Simulation summary

BaSr2O3 in P-3m1 / DFT-PBEsol (remark: doubtful) / direction-averaged hole mass m_h (harmonic mean): 1.070 mₑ
ordered Rh₂NiAl₀.₅In₂.₅ in I4/mmm, #139, same cell size and shape as Co₄Ni₂AlIn₅ / DFT-r2SCAN / mean nearest-neighbour distance: 2.616 Å / mean bond length between the Rh site and its 14 nearest neighbours: 2.831 Å
Ba₂CaO₃ in Immm, #71 / DFT-HSE06 / formation energy: -2.67 eV per atom
W₃Zn₂CdMg₆ in Fmmm, #69 / AM05 (remark: doubtful: it includes the strain energy of another functional's geometry) / formation energy: 0.60 eV per atom
RbSiH2 in C2 / DFT-PBEsol / cell volume per atom: 23.1 Å3/atom
B2AsSb in R3m, +1.6% biaxial strain in the (0001) plane / PET-MAD-S 1.6 (machine-learned potential) / cell volume per atom: 16.3 Å3/atom
Ca4S3Se in P4/mmm, at 0.5 GPa / r2SCAN+SOC / cell volume per atom: 23.7 Å3/atom
ZnGeS₂ in R3m, #160 / rev-vdW-DF2 / formation energy: -0.56 eV per atom
B₃AlP₃As in Amm2, #38, under 1.5 GPa pressure / GFN1-xTB (tight binding) / cell volume per atom: 14.4 Å3/atom
HfZn2Ge in P4/mmm / DFT-PBEsol / density of states N(E) averaged over approximately E_F ± 0.2 eV: 0.355 states/eV per atom / mean Fermi speed: 7.305 10⁵ m/s / VRH shear modulus G: 60.05 GPa / VRH Young's modulus: 153.7 GPa / elastic stiffness coefficient c11: 202.9 GPa / elastic stiffness coefficient c12: 87.58 GPa
ordered Mg₀.₄Cd₀.₆S₀.₆Te₀.₄ in R3m, #160, -1.6% uniaxial strain parallel to [112̄0] / DFT-HSE06 / cell volume per atom: 28.1 Å3/atom
HfSn₂ in Cmcm, #63 / MACE-MPA-0 (machine-learned potential) (remark: without LO-TO splitting) / highest Γ-point phonon frequency: 176 cm-1
L12 TaCo3 in Pm-3m, +1.5% biaxial strain in the (001) plane / PET-MAD-S 1.6 (machine-learned potential) / lowest optical phonon frequency at Γ (imaginary shown as negative): 168.3 cm-1
In2Ga2S3Te in P3m1 / rVV10 / cell volume per atom: 27.2 Å3/atom
Cu₂CdSnSeTe₃ in Cm, #8, -3% uniaxial strain parallel to [010] / DFT (LDA) / density of states N(E) averaged over approximately E_F ± 0.2 eV: 0.067 states/eV per atom / strain energy: 5.122 meV per atom / uniaxial stress σ (positive in tension): -1.954 GPa
MgCd₂S₃ in P3̄m1, #164, (0001) biaxial strain, ε_∥ = +4.5%, ε_⊥ = 0 / DFT-HSE06 / theoretical E_g^dir: 2.358 eV
Cs3AuC4N4 in R3c / GW (G0W0 from r2SCAN) / theoretical band gap: 6.34 eV
ordered InTe₀.₅Se₀.₅ in Cm, #8 / rVV10 / ω_max(Γ) of the simulation cell: 199.5 cm-1 / mixing enthalpy with respect to R3m InSe and R3m InTe: 7.834 meV per atom
V₃Fe in Pm3̄n, #223, biaxial ε_∥ = -2.25%, (001) plane / DFT-HSE06 (remark: without LO-TO splitting) / highest Γ-point phonon frequency: 390 cm-1
Co4PtNi in P6/mmm, at 3 GPa / DFT-r2SCAN / change in cell volume: -1.340 %
Mg₂YAg in F4̄3m, #216 / optB86b-vdW / density of states N(E) averaged over approximately E_F ± 0.2 eV: 0.611 states/eV per atom / mean Fermi speed: 4.162 10⁵ m/s
carborundum in Cmmm, #65, [010], [100] shear strain component = +4.5% / rev-vdW-DF2 / strain energy: 1.122 meV per atom / tangential stress: 0.577 GPa
YCuRh2C in P4/mmm / MS1 / theoretical band gap: 0.00 eV
Al₂BP₃ in I4̄m2, #119, [110], [001] shear strain component = +2.25% / MACE-MPA-0+D3(BJ) (machine-learned potential) / strain energy: 1.569 meV per atom / tangential stress: 1.321 GPa